Relaxed structures from a DFT study of interstitial H near the interface of Al2O3 on In0.5Ga0.5As(110)

They can include metastable forms and reference structures, such as a clean host or a free molecule. Learned potentials proposed many of the starting structures, and made any amorphous part.

A periodic cell (Al60As54Ga30H5In24O90, charge -1), relaxed in r2SCAN:
263
Lattice="11.849 0 0 0 12.4576 0 0.4713 -0.3127 30.4117" pbc="T T T"
As 7.59 7.902 0.105
As 1.604 3.945 0.212
As 1.673 8.032 0.303
As 1.583 12.237 0.338
Ga 9.097 5.848 0.413
Ga 3.098 5.948 0.543
As 7.645 3.843 0.591
Ga 9.007 1.75 0.672
Ga 8.963 9.831 0.673
As 7.733 12.067 0.806
Ga 2.67 1.897 0.936
Ga 2.705 10.147 0.918
H 8.532 12.068 2.091
In 6.174 7.972 2.313
In 0.192 3.96 2.439
In 0.216 7.976 2.505
In 0.131 12.174 2.532
In 6.007 3.911 2.609
As 4.449 5.998 2.617
As 10.375 5.967 2.57
As 4.449 10.011 2.619
As 10.439 10.045 2.638
As 10.452 1.848 2.651
As 4.371 1.874 2.689
In 5.832 12.195 2.682
As 1.704 3.936 4.626
Ga 9.033 6.011 4.639
As 7.616 8.06 4.556
Ga 8.975 10.129 4.641
Ga 8.983 1.846 4.667
As 7.644 3.929 4.667
Ga 3.122 5.99 4.683
As 1.725 8.039 4.658
Ga 3.076 10.114 4.692
As 1.706 12.196 4.657
As 7.588 12.225 4.672
Ga 3.025 1.847 4.757
As 10.356 1.864 6.742
In 11.949 3.953 6.693
In 6.055 8.083 6.666
In 11.939 8.091 6.698
As 4.455 10.164 6.739
As 10.34 10.172 6.712
In 11.946 12.24 6.715
As 4.435 1.872 6.797
In 6.057 3.938 6.75
As 4.455 6.009 6.757
As 10.345 6.018 6.751
In 6.038 12.255 6.78
Ga 3.049 1.907 8.845
Ga 9.01 1.897 8.827
As 1.679 3.976 8.803
As 7.642 3.965 8.847
Ga 3.055 6.048 8.786
Ga 9.004 6.047 8.828
As 1.69 8.127 8.781
As 7.638 8.118 8.775
Ga 3.063 10.197 8.776
Ga 8.993 10.201 8.779
As 1.696 12.277 8.8
As 7.639 12.284 8.851
As 4.442 6.066 10.831
In 6.037 8.137 10.848
As 4.461 10.225 10.809
As 10.342 10.232 10.845
As 4.413 1.93 10.926
As 10.349 1.927 10.924
In 6.034 3.989 10.917
In 11.961 3.992 10.908
As 10.36 6.072 10.916
In 11.956 8.158 10.869
In 6.018 12.33 10.913
In 11.956 12.308 10.882
Ga 8.892 10.288 12.844
Ga 3.099 6.1 12.882
As 1.742 8.183 12.916
Ga 3.143 10.249 12.874
As 1.747 12.301 12.941
As 7.564 -0.08 13.023
Ga 3.095 1.94 13.03
Ga 8.963 1.963 12.997
As 1.746 4.025 12.974
As 7.584 4.04 13.042
Ga 8.971 6.1 12.973
As 7.593 8.164 12.959
As 10.248 10.256 14.845
In 11.841 -0.15 14.874
In 11.902 8.271 14.921
As 4.541 10.345 14.901
As 10.443 2.008 15.005
As 4.365 6.129 14.996
As 10.394 6.122 15.013
In 12.025 4.069 15.062
In 5.989 8.18 15.051
As 4.439 1.97 15.166
In 5.994 4.053 15.164
In 6.202 -0.046 15.311
Ga 2.594 6.469 16.686
Ga 2.953 10.281 16.74
As 1.605 -0.074 16.929
Ga 8.905 10.272 16.904
Ga 2.79 2.058 17.018
As 7.915 3.821 17.025
Ga 8.997 6.024 17.041
As 1.307 8.465 17.138
As 7.561 8.066 17.18
Ga 9.599 1.755 17.337
As 1.489 4.282 17.338
As 7.793 -0.026 17.424
H 3.878 10.337 18.021
H 7.18 3.943 18.349
O 3.573 6.701 18.319
O 10.324 10.033 18.264
O 10.793 2.883 18.468
O 3.39 1.504 18.904
O 9.955 5.598 18.872
O 10.465 0.547 18.991
O 4.956 4.133 19.127
Al 11.323 4.495 19.11
Al 10.972 11.397 19.171
Al 2.091 0.198 19.287
Al 3.769 5.351 19.403
Al 3.854 7.912 19.563
Al 7.035 8.485 19.616
O 5.17 9.077 19.564
Al 9.731 9.161 19.71
O 8.032 9.923 19.667
O 0.775 11.245 19.722
O 8.762 7.719 19.889
Al 11.149 1.885 19.959
Al 4.008 2.749 19.988
O 6.254 11.629 20.044
O 2.755 4.151 20.237
O 3.192 11.335 20.235
O 1.088 1.429 20.259
Al 8.991 6.087 20.278
O 2.287 8.423 20.337
Al 4.851 10.664 20.305
O 5.923 2.364 20.386
Al 6.228 4.081 20.377
O 0.688 5.771 20.415
O 7.333 5.451 20.538
O 4.504 6.566 20.521
Al 1.872 10.163 20.512
O 11.283 8.615 20.646
Al 6.302 0.741 20.731
O 10.056 10.807 20.729
Al 8.086 11.261 20.736
O 10.914 3.68 20.757
Al 0.768 7.461 20.913
O 8.033 0.594 21.087
O 6.687 7.999 21.39
Al 1.638 4.689 21.5
Al 5.921 6.378 21.607
O 10.639 1.254 21.66
O 3.531 2.222 21.677
Al 1.838 1.869 21.784
O 5.422 4.556 21.905
O 9.804 6.001 21.903
O 5.228 0.49 22.047
Al 11.163 10.007 21.952
O 1.177 10.026 22.125
O 4.979 10.24 22.071
Al 8.985 1.483 22.222
Al 10.199 4.271 22.277
O 7.754 10.553 22.369
O 1.104 3.275 22.515
Al 6.457 9.318 22.538
O 8.731 3.211 22.628
O 2.596 5.509 22.725
O 0.544 7.138 22.727
O 1.397 0.57 22.934
Al 11.447 0.496 23.035
Al 4.816 2.045 22.997
Al 10.61 7.192 23.068
O 5.182 6.644 23.177
O 10.418 8.933 23.177
O 10.993 11.317 23.239
Al 4.747 11.67 23.187
Al 4.292 5.093 23.337
O 8.925 0.516 23.7
Al 1.981 9.74 23.674
O 11.113 4.486 23.76
O 2.869 8.239 23.812
O 6.435 2.028 23.892
Al 7.936 11.469 23.925
Al 1.933 6.679 23.95
O 4.069 0.791 24.128
Al 7.581 3.357 24.145
O 4.266 3.488 24.05
O 3.249 10.937 24.084
O 6.235 11.746 24.143
O 6.14 8.787 24.166
O 11.17 1.639 24.343
Al 0.44 3.092 24.311
Al 2.327 0.686 24.448
Al 4.507 7.712 24.394
Al 10.698 10.132 24.562
O 6.933 4.817 24.701
O 10.088 6.761 24.692
O 0.696 9.853 24.833
O 2.05 2.342 24.934
O 3.56 6.098 24.913
O 8.849 10.352 24.914
Al 9.504 1.333 25.231
Al 5.954 0.688 25.284
O 8.823 2.976 25.376
Al 11.208 5.411 25.37
O 0.879 6.469 25.431
Al 3.671 2.899 25.596
O 7.685 0.5 25.933
O 12.069 3.906 25.878
Al 6.543 8.572 25.892
Al 3.376 11.151 25.902
O 2.059 -0.116 25.979
O 7.516 7.087 26.127
O 4.805 8.253 26.098
Al 9.266 7.104 26.243
O 4.967 1.869 26.324
Al 6.825 5.388 26.333
O 10.771 10.47 26.323
O 4.971 11.61 26.277
Al 0.712 10.168 26.646
Al 3.722 5.705 26.66
O 2.57 9.862 26.746
Al 8.958 10.228 26.732
O 2.952 4.073 26.754
O 10.088 1.347 26.867
O 10.25 5.819 26.936
O 7.12 9.91 26.882
O 5.323 5.539 27.064
Al 8.968 3.164 27.172
Al 1.113 6.91 27.209
Al 1.273 3.763 27.297
O 9.465 8.527 27.251
O 2.856 7.077 27.434
O 12.268 8.538 27.388
O 7.697 4.392 27.538
Al 3.711 8.67 27.466
Al 1.76 0.423 27.749
Al 7.916 0.414 27.696
Al 5.758 10.822 27.679
O 0.94 2.039 27.794
O 0.492 11.608 27.898
O 0.747 5.322 28.017
O 9.047 11.531 27.975
Al 4.931 1.274 28.075
Al 11.069 1.909 28.2
O 8.03 2.057 28.227
O 10.432 3.541 28.178
O 6.276 -0.041 28.295
O 3.375 0.58 28.251
Al 10.816 8.623 28.401
O 4.73 9.664 28.435
Al 10.831 5.293 28.652
Al 10.714 11.616 28.75
Al 6.933 3.338 28.893
O 5.383 2.647 28.984
O 11.209 7.123 29.193
O 10.674 0.796 29.503
O 10.647 9.989 29.47
H 4.608 5.677 29.781
H 12.002 7.234 29.796

A periodic cell (Al60As54Ga30H5In24O90, charge +1), relaxed in r2SCAN:
263
Lattice="11.849 0 0 0 12.4576 0 0.4713 -0.3127 30.4117" pbc="T T T"
As 1.648 4.069 0.137
As 7.366 8.252 0.153
As 1.622 12.444 0.302
As 7.827 4.131 0.421
Ga 3.236 5.939 0.485
Ga 9.091 1.891 0.63
Ga 8.898 6.443 0.644
As 1.916 8.194 0.575
Ga 8.935 10.027 0.702
As 7.74 12.275 0.794
Ga 2.806 2.07 0.859
Ga 2.853 10.453 0.861
H 8.556 12.29 2.072
In 0.25 4.104 2.381
In 6.168 4.133 2.514
As 10.426 6.152 2.55
In 6.099 8.191 2.455
In 0.194 12.349 2.527
As 10.502 2.015 2.619
As 4.479 2.104 2.624
As 4.477 6.135 2.599
In 0.19 8.2 2.612
As 10.437 10.255 2.625
As 4.459 10.254 2.651
In 5.891 12.403 2.724
As 1.708 4.098 4.59
As 7.686 4.079 4.639
Ga 9.044 6.161 4.649
As 7.648 8.221 4.584
As 1.747 12.386 4.643
Ga 3.086 2.039 4.705
Ga 9.037 2.003 4.662
Ga 3.139 6.123 4.678
As 1.772 8.202 4.676
Ga 3.084 10.304 4.726
Ga 9.005 10.297 4.668
As 7.635 12.391 4.689
In 0.136 -0.068 6.72
As 10.386 2 6.729
In 0.127 4.081 6.694
In 6.08 4.074 6.736
As 4.477 6.141 6.733
As 10.381 6.154 6.722
In 0.124 8.228 6.726
In 6.074 8.216 6.7
As 4.487 10.303 6.736
As 10.383 10.313 6.708
In 6.062 -0.058 6.795
As 4.457 2.014 6.759
As 1.728 -0.071 8.792
As 7.664 -0.063 8.849
Ga 3.075 2.018 8.833
Ga 9.029 2.007 8.822
As 1.707 4.085 8.785
As 7.664 4.075 8.819
Ga 3.079 6.155 8.782
Ga 9.025 6.154 8.815
As 1.721 8.235 8.788
As 7.671 8.23 8.775
Ga 3.09 10.308 8.781
Ga 9.021 10.317 8.782
As 4.465 6.147 10.814
As 4.489 10.306 10.796
As 10.368 10.317 10.839
In 11.978 -0.065 10.879
In 6.04 -0.047 10.922
As 4.439 2.012 10.903
As 10.373 2.01 10.899
In 6.057 4.073 10.904
In 11.984 4.073 10.899
As 10.386 6.152 10.889
In 6.06 8.216 10.852
In 11.976 8.241 10.881
Ga 8.914 10.341 12.845
As 1.765 -0.101 12.928
Ga 3.114 6.157 12.87
As 1.764 8.242 12.916
As 7.62 8.216 12.949
Ga 3.161 10.307 12.862
As 7.592 -0.025 13.017
Ga 3.114 1.992 13.016
Ga 8.982 2.018 12.975
As 1.769 4.078 12.954
As 7.609 4.096 13.018
Ga 8.998 6.156 12.959
As 10.265 10.28 14.848
In 11.851 -0.124 14.862
In 11.941 8.315 14.945
As 4.575 10.378 14.87
As 10.455 2.036 14.972
In 12.042 4.089 15.041
As 4.38 6.153 14.976
As 10.434 6.159 14.99
In 6.001 8.204 15.034
As 4.452 1.988 15.149
In 6.002 4.075 15.133
In 6.227 -0.018 15.309
Ga 2.611 6.458 16.68
Ga 3.021 10.312 16.734
As 1.607 -0.092 16.913
Ga 8.914 10.262 16.91
Ga 2.796 2.028 17.007
As 7.92 3.827 16.982
Ga 9.015 6.02 16.999
As 1.379 8.487 17.149
As 7.571 8.059 17.155
Ga 9.587 1.762 17.295
As 1.503 4.26 17.318
As 7.807 -0.026 17.434
H 3.986 10.442 17.983
H 7.171 3.971 18.293
O 3.587 6.635 18.316
O 10.326 9.978 18.27
O 10.808 2.808 18.436
O 9.972 5.535 18.839
O 3.397 1.438 18.887
O 10.458 0.476 19.02
O 4.973 4.055 19.12
Al 11.336 4.424 19.067
Al 10.977 11.336 19.183
Al 2.099 0.132 19.274
Al 3.781 5.273 19.386
Al 3.857 7.836 19.572
Al 7.033 8.429 19.596
O 5.158 9.013 19.566
Al 9.732 9.092 19.705
O 8.04 9.86 19.669
O 0.782 11.172 19.719
Al 11.162 1.812 19.944
O 8.756 7.649 19.86
Al 4.02 2.671 19.976
O 6.259 11.552 20.054
O 2.772 4.07 20.226
Al 8.994 6.016 20.233
O 3.191 11.275 20.244
O 1.1 1.353 20.257
O 2.292 8.36 20.345
Al 4.846 10.602 20.309
O 5.929 2.286 20.396
Al 6.24 4.002 20.371
O 0.709 5.697 20.404
O 7.341 5.376 20.522
O 4.51 6.483 20.518
Al 1.877 10.102 20.525
Al 6.309 0.663 20.74
O 10.943 3.597 20.722
O 11.272 8.529 20.659
O 10.061 10.738 20.747
Al 8.093 11.189 20.744
Al 0.782 7.389 20.881
O 8.04 0.515 21.093
O 6.69 7.932 21.374
Al 1.653 4.605 21.482
Al 5.935 6.305 21.59
O 10.662 1.184 21.676
O 3.546 2.131 21.665
Al 1.854 1.776 21.78
O 5.444 4.479 21.905
O 9.819 5.922 21.855
Al 11.164 9.946 21.958
O 5.25 0.405 22.074
O 1.172 9.962 22.141
O 4.969 10.175 22.088
Al 9.003 1.397 22.216
Al 10.205 4.19 22.222
O 7.75 10.475 22.379
O 1.138 3.189 22.517
Al 6.448 9.243 22.522
O 8.737 3.133 22.596
O 2.615 5.429 22.71
O 0.561 7.077 22.699
O 1.412 0.492 22.949
Al 11.465 0.413 23.044
Al 4.82 1.966 22.981
Al 10.617 7.149 22.976
O 5.194 6.576 23.163
O 10.408 8.876 23.17
Al 4.756 11.594 23.222
Al 4.316 5.014 23.319
O 11.025 11.236 23.291
O 8.923 0.431 23.703
O 11.123 4.376 23.706
Al 1.951 9.656 23.696
O 2.883 8.176 23.81
O 6.445 1.962 23.887
Al 1.953 6.616 23.896
Al 7.944 11.374 23.93
O 4.267 3.408 24.039
Al 7.592 3.298 24.097
O 3.197 10.885 24.117
O 4.088 0.729 24.153
O 6.129 8.73 24.159
O 6.246 11.674 24.193
Al 0.46 2.987 24.285
O 11.177 1.548 24.359
Al 4.521 7.643 24.378
Al 2.344 0.562 24.47
O 10.112 6.702 24.6
Al 10.706 10.03 24.587
O 6.914 4.744 24.654
O 3.585 6.029 24.908
O 0.688 9.669 24.904
O 8.852 10.268 24.948
O 2.053 2.231 24.966
Al 9.503 1.272 25.214
Al 11.218 5.33 25.24
Al 6.004 0.673 25.255
O 8.818 2.914 25.339
O 0.893 6.397 25.376
Al 3.69 2.784 25.572
O 12.078 3.84 25.845
Al 6.549 8.511 25.873
Al 3.314 11.012 25.947
O 2.046 -0.21 26.021
O 7.708 0.467 25.96
O 7.51 7.009 26.056
Al 9.258 7.024 26.127
O 4.816 8.172 26.102
O 5.011 1.797 26.338
Al 6.836 5.308 26.282
O 4.91 11.446 26.317
O 10.765 10.31 26.37
Al 3.774 5.614 26.635
O 2.99 3.988 26.734
O 10.193 5.653 26.749
O 2.513 9.7 26.814
Al 0.649 9.944 26.755
Al 8.966 10.099 26.77
O 10.082 1.404 26.869
O 7.122 9.812 26.919
Al 8.972 3.041 27.141
O 5.364 5.449 27.087
Al 1.173 6.81 27.111
Al 1.316 3.665 27.227
O 9.437 8.364 27.258
O 7.72 4.301 27.477
O 2.887 6.967 27.452
Al 3.745 8.562 27.478
O 12.16 8.27 27.608
Al 7.904 0.331 27.722
Al 5.741 10.721 27.694
Al 1.753 0.326 27.774
O 0.938 1.976 27.804
O 0.743 5.267 27.941
O 0.503 11.457 27.95
O 9.065 11.459 27.974
Al 4.951 1.206 28.081
Al 11.079 1.851 28.226
O 6.268 -0.133 28.302
O 3.374 0.564 28.251
O 8.034 1.981 28.269
O 10.396 3.501 28.301
Al 10.852 5.203 28.332
O 4.72 9.562 28.49
Al 10.632 8.246 28.591
Al 6.945 3.311 28.848
Al 10.72 11.474 28.762
O 5.42 2.565 29.035
O 10.527 6.603 29.343
O 10.707 0.7 29.491
O 10.591 9.8 29.474
H 4.699 5.813 29.709
H 1.467 8.044 29.798

A periodic cell (Al60As54Ga30H5In24O90, charge +1), relaxed in r2SCAN:
263
Lattice="11.849 0 0 0 12.4576 0 0.4713 -0.3127 30.4117" pbc="T T T"
As 1.564 4.017 0.184
As 1.57 8.106 0.202
As 7.48 8.023 0.277
As 1.569 12.278 0.336
As 7.729 3.966 0.546
Ga 3.032 6.058 0.495
Ga 9.091 1.785 0.688
Ga 8.974 9.954 0.738
As 7.718 12.162 0.796
Ga 2.662 1.953 0.862
Ga 2.69 10.163 0.855
Ga 8.649 6.11 1.268
H 8.493 12.17 2.1
In 0.214 3.954 2.441
In 0.251 8.109 2.472
As 4.364 1.939 2.632
In 6 3.977 2.606
As 4.368 6.013 2.597
In 5.999 8.046 2.554
As 4.387 10.118 2.623
In 0.158 12.222 2.552
As 10.456 1.883 2.693
As 10.426 10.119 2.682
In 5.822 12.265 2.71
As 10.473 6.039 2.796
As 1.678 3.966 4.64
As 7.599 8.096 4.646
Ga 3.031 1.895 4.746
Ga 8.96 1.875 4.708
As 7.61 3.957 4.682
Ga 3.088 6.017 4.703
As 1.71 8.08 4.654
Ga 3.054 10.156 4.741
Ga 8.953 10.177 4.691
As 1.705 12.243 4.675
As 7.561 12.261 4.694
Ga 8.984 6.032 4.806
In 11.927 3.944 6.725
In 11.926 8.115 6.71
As 10.325 10.19 6.733
In 11.935 12.257 6.742
As 4.407 1.882 6.794
As 10.328 1.868 6.765
In 6.02 3.947 6.785
As 4.421 6.017 6.763
As 10.347 6.029 6.829
In 6.011 8.096 6.753
As 4.426 10.18 6.782
In 6.008 12.268 6.816
As 1.65 3.959 8.821
Ga 3.022 6.032 8.803
As 1.665 8.114 8.787
As 7.619 8.11 8.818
Ga 3.031 10.187 8.835
Ga 8.969 10.194 8.807
As 1.666 12.263 8.827
Ga 3.014 1.892 8.856
Ga 8.979 1.88 8.863
As 7.616 3.95 8.86
Ga 8.969 6.032 8.885
As 7.61 12.269 8.872
As 4.423 6.029 10.823
As 4.381 1.888 10.916
In 5.995 3.941 10.928
In 11.924 3.947 10.933
As 10.334 6.033 10.937
In 6.005 8.107 10.888
In 11.924 8.126 10.876
As 4.427 10.188 10.87
As 10.314 10.2 10.861
In 5.983 12.29 10.94
In 11.93 12.27 10.92
As 10.314 1.881 10.95
Ga 3.079 6.045 12.873
As 1.721 8.124 12.906
Ga 8.853 10.243 12.859
Ga 3.072 1.889 13.028
Ga 8.924 1.886 13.031
As 1.728 3.973 12.971
As 7.535 3.956 13.046
Ga 8.902 6.015 12.964
As 7.569 8.108 12.978
Ga 3.118 10.191 12.961
As 1.738 12.248 12.962
As 7.506 12.307 13.056
In 11.789 8.137 14.821
As 10.243 10.201 14.828
In 11.859 12.231 14.912
As 10.446 1.923 15.007
As 10.323 5.997 14.966
As 4.341 6.063 14.979
In 12.007 3.992 15.059
In 5.982 8.101 15.082
As 4.471 10.227 15.053
As 4.426 1.899 15.151
In 5.966 3.992 15.188
In 6.156 -0.129 15.368
Ga 2.545 6.347 16.65
Ga 2.731 9.943 16.77
Ga 8.936 10.239 16.902
Ga 2.805 1.96 17.009
As 7.911 3.774 17.018
Ga 8.987 5.981 17.03
As 1.65 12.226 16.972
As 1.052 8.192 17.093
As 7.585 8.036 17.179
Ga 9.599 1.723 17.334
As 1.489 4.165 17.32
As 7.81 -0.072 17.428
O 3.558 6.701 18.23
H 3.475 9.522 18.206
O 10.379 10.033 18.253
O 10.776 2.863 18.45
H 7.207 3.849 18.362
O 9.974 5.579 18.826
O 3.422 1.501 18.892
O 10.497 0.536 18.986
O 4.988 4.161 19.084
Al 11.341 4.473 19.063
Al 11.04 11.397 19.15
Al 2.138 0.19 19.302
Al 3.879 8.043 19.35
Al 3.827 5.415 19.374
Al 7.086 8.519 19.601
O 5.281 9.143 19.557
Al 9.782 9.178 19.706
O 8.096 9.948 19.658
O 0.822 11.242 19.767
Al 11.182 1.879 19.941
Al 4.038 2.783 19.949
O 8.814 7.737 19.852
O 6.315 11.66 20.064
O 2.811 4.192 20.203
Al 9.018 6.102 20.222
O 3.268 11.326 20.195
O 1.126 1.428 20.251
Al 6.261 4.114 20.327
O 2.314 8.427 20.29
O 5.948 2.394 20.388
O 0.716 5.771 20.38
O 4.57 6.684 20.394
Al 4.929 10.683 20.352
O 7.365 5.479 20.491
Al 1.947 10.158 20.512
Al 6.349 0.775 20.738
O 10.973 3.67 20.722
O 11.313 8.616 20.659
O 10.112 10.832 20.725
Al 8.142 11.293 20.716
Al 0.824 7.468 20.836
O 8.082 0.628 21.082
O 6.765 8.03 21.379
Al 1.682 4.704 21.459
Al 5.931 6.44 21.527
O 3.575 2.23 21.642
O 10.69 1.27 21.665
Al 1.886 1.876 21.767
O 5.434 4.619 21.841
O 9.854 6.014 21.838
Al 11.23 10.051 21.933
O 5.282 0.502 22.064
O 1.241 10.05 22.131
O 5.027 10.265 22.111
Al 9.037 1.504 22.216
Al 10.238 4.288 22.211
O 7.799 10.584 22.36
O 1.173 3.288 22.503
Al 6.516 9.332 22.525
O 8.772 3.236 22.6
O 2.649 5.529 22.685
O 0.605 7.166 22.668
O 1.45 0.595 22.943
Al 10.663 7.259 22.933
Al 11.502 0.517 23.035
Al 4.851 2.065 22.964
O 5.208 6.698 23.111
O 10.464 8.985 23.152
Al 4.805 11.696 23.224
Al 4.35 5.125 23.285
O 11.07 11.34 23.264
O 8.961 0.542 23.706
O 11.161 4.468 23.691
Al 2.013 9.76 23.683
O 2.925 8.274 23.811
O 6.477 2.065 23.879
Al 1.992 6.718 23.865
Al 7.989 11.483 23.903
O 4.307 3.514 24.01
O 4.122 0.834 24.141
Al 7.626 3.399 24.099
O 3.259 10.983 24.112
O 6.195 8.817 24.159
O 6.295 11.782 24.189
Al 0.495 3.09 24.274
O 11.214 1.649 24.356
Al 4.567 7.741 24.364
Al 2.381 0.673 24.461
O 10.161 6.812 24.564
Al 10.753 10.14 24.56
O 6.951 4.845 24.663
O 3.646 6.118 24.883
O 0.741 9.808 24.876
O 8.9 10.385 24.922
O 2.09 2.34 24.957
Al 9.541 1.379 25.222
Al 11.262 5.438 25.205
Al 6.04 0.773 25.259
O 8.848 3.018 25.347
O 0.941 6.49 25.349
Al 3.732 2.896 25.549
O 12.111 3.946 25.837
Al 6.588 8.61 25.876
Al 3.376 11.125 25.934
O 2.096 -0.105 26.012
O 7.744 0.583 25.969
O 7.554 7.11 26.06
Al 9.301 7.137 26.081
O 4.854 8.281 26.087
O 5.028 1.894 26.33
Al 6.885 5.41 26.292
O 10.813 10.427 26.346
O 4.964 11.581 26.314
Al 3.83 5.711 26.613
O 3.03 4.093 26.717
O 10.215 5.745 26.701
Al 0.718 10.095 26.704
Al 9.004 10.23 26.734
O 2.571 9.824 26.799
O 10.12 1.527 26.88
O 7.168 9.924 26.905
Al 8.998 3.135 27.149
O 5.412 5.551 27.091
Al 1.241 6.919 27.08
Al 1.359 3.762 27.21
O 9.488 8.488 27.205
O 2.945 7.064 27.405
O 7.764 4.411 27.508
O 12.237 8.404 27.5
Al 3.782 8.665 27.476
Al 7.93 0.437 27.729
Al 5.785 10.828 27.689
Al 1.783 0.434 27.759
O 0.959 2.077 27.789
O 0.778 5.383 27.922
O 0.521 11.583 27.925
O 9.105 11.571 27.959
Al 4.963 1.303 28.078
O 6.298 -0.028 28.309
O 3.386 0.664 28.292
Al 11.108 1.961 28.255
O 8.066 2.084 28.283
O 10.412 3.611 28.323
Al 10.898 5.282 28.253
Al 10.759 8.472 28.457
O 4.784 9.651 28.468
Al 6.959 3.406 28.849
Al 10.752 11.582 28.77
O 5.434 2.676 28.997
O 10.554 6.79 29.178
O 10.713 0.796 29.509
O 10.606 9.905 29.461
H 9.67 6.848 29.656
H 4.571 5.748 29.76
